Within DFT (PBE), the (100) surface of tetragonal ZrOS (space group P4/nmm) (7.2 Å film) is found to have an ionization potential of 5.90 eV. A 2D sheet of 1T-HfSe2 (2-layer) was studied in LDA+SOC, where its ionization potential equals 5.52 eV.